Computed values

[r²SCAN] NiPd3O8 (#166), temperature: 300: lattice thermal conductivity in its best direction at 300 K by the Boltzmann equation in r2SCAN = 79.72 W/(m K), mean lattice thermal conductivity with one isotope of each element at 300 K by the Boltzmann equation in r2SCAN = 89.85 W/(m K), share of the heat-carrying phonons' scattering that is by four-phonon collisions at 300 K by the Boltzmann equation in r2SCAN = 2.0 %, free path beyond which half of the heat is carried at 300 K by the Boltzmann equation in r2SCAN = 216.6 nm, lattice thermal conductivity along a at 300 K by the Boltzmann equation in r2SCAN = 79.72 W/(m K), lattice thermal conductivity along b at 300 K by the Boltzmann equation in r2SCAN = 79.72 W/(m K)
[Boltzmann equation in r²SCAN] fergusonite LaNbO4 (C2/c): share of the lattice thermal conductivity that is tunnelling between modes at 300 K by the Boltzmann equation in r2SCAN = 16.14 %, ratio of the best direction's lattice thermal conductivity to the worst's at 300 K by the Boltzmann equation in r2SCAN = 1.45, lattice thermal conductivity in its worst direction at 300 K by the Boltzmann equation in r2SCAN = 2.23 W/(m K), mean width of the phonons, as a share of their frequency, at 300 K by the Boltzmann equation in r2SCAN = 3.34 %, mean lattice thermal conductivity in r2SCAN at 300 K = 2.7 W/(m K)
[r²SCAN+rVV10] InSbS (#55): shear modulus = 13 GPa, Young's modulus = 32 GPa
[r²SCAN] hexagonal OsB, (30-31) face: surface energy = 3.44 J/m²
[r²SCAN] LaFe6Ni2TlSb24 (#148), (11-20) face, without spin polarization (remark: may be polar): surface energy = 0.95 J/m²
[a learned potential, quasi-harmonic to first order, on a structure that the potential relaxed and DFT didn't] MnCoAs (F-43m): mean linear thermal expansion at 300 K by a learned potential = 12.1 10⁻⁶/K, mean linear thermal expansion from 300 to 1000 K by a learned potential = 12.9 10⁻⁶/K, mean Grüneisen parameter at 300 K by a learned potential = 1.63, thermal pressure coefficient at 300 K by a learned potential = 4.37 MPa/K, thermal expansion along a at 300 K by a learned potential = 12.1 10⁻⁶/K, thermal expansion along b at 300 K by a learned potential = 12.1 10⁻⁶/K
[r²SCAN] SrAg2SiSe4 (I222): volume = 25.2 Å³ per atom
[r²SCAN+U, at 0 K, by one route] LiNbO3-type ZnTiO3: spontaneous polarisation = 91.2 μC/cm²